RPBE gives the (10-10) surface plane of Y₃Ru₄Al₁₂ in P6₃/mmc, #194 (remark: on the YAl2 side of (10−10), next to Al, Ru and Y) an energy of N2's fragments side by side in RPBE of -1.23 eV.
DFT (r2SCAN) predicts that Pd₆Si in Cmcm, #63 has a surface energy of the lowest termination of the easiest face of 1.46 J/m², a work function of the lowest termination of the easiest face of 4.74 eV and a share of Pd in the easiest face as seen from above of 94 %.
DFT (r2SCAN) predicts that the neutral Al vacancy (V_{Al}) in Mn₂AlC in P6₃/mmc, #194 (Al-rich) has a defect formation energy of 2.53 eV.
hybrid DFT (HSE06) gives Al4CO4 in Cmc21 a calculated least direct gap of 5.00 eV.
DFT (r2SCAN) predicts that Sr3Pr4O9 in P-3m1 has a density of 6.07 g/cm³ and an energy above competing phases of 19 meV/atom.
r2SCAN+rVV10 gives Na₄GeTe₄ in P-42₁c, #114 a shear modulus of 7 GPa and a Young's modulus of 18 GPa.
DFT (r2SCAN) predicts that La₂HfO₅ in Pnma, #62 has a bulk modulus of 123 GPa.
DFT (r2SCAN) predicts that full-Heusler Fe₂TiGe in Fm-3m, #225 has a volume of 11.8 Å³/atom.
DFT (r2SCAN) predicts that ScNiGe in Pnma, #62 has a shear modulus of 68 GPa and a Young's modulus of 175 GPa.
DFT (r2SCAN) gives the (1 1 0) surface plane of NbO₂ in Pna2₁, #33 a surface energy of 1.16 J/m2.
DFT (r2SCAN) predicts that the (11-23) surface plane of RhF₃ in R-3c, #167 has a surface energy of 1.41 J/m2.
DFT (r2SCAN) gives Ni₅InBi₂ in I4/mmm, #139 a shear modulus of 22 GPa and a Young's modulus of 57 GPa.
DFT (r2SCAN) gives MgSc₄N₃F in P3m1, #156 a calculated band gap of 0.00 eV.
DFT (r2SCAN) gives CeNb2C3 in C2/m an energy of formation of -0.47 eV/atom.
DFT (r2SCAN) predicts that NiCu2In5Sn in P4/mbm has an adsorption energy of COOH less that of HCOO by r2SCAN of 0.69 eV.
DFT (r2SCAN) predicts that FePd₄ in C2/m, #12 has a largest atomic moment of 3.44 μB, a magnetisation of 0.73 T, a size of the spin polarisation at Fermi level of 66 % and a lead of parallel spins over the best other order of 15 meV per magnetic atom.